At the LDA+U level, orthorhombic O8 Ti1 Zr3 in No. 21 shows an energy of mixing from TiO2 and ZrO2 in the I41/amd structure of 16.01 meV/atom.